VMo<sub>2</sub>Mn [F-43m] was studied in DFT-HSE06, where its heat of formation equals 0.37 eV/atom.

Within DFT-PBEsol, TaNbWRu<sub>3</sub> [Pm] is found to have a heat of formation of -0.16 eV/atom.

Within B1WC, Mg<sub>5</sub>SSe<sub>4</sub> [Immm] (uniaxially strained by +3.6% along [010], zero transverse strain) is found to have a theoretical band gap of 2.70 eV.

Within r2SCAN+D4, CuGa<sub>3</sub>As<sub>2</sub>Se<sub>2</sub> [P-4m2] is found to have a mean atomic volume of 22.0 Å^3/atom.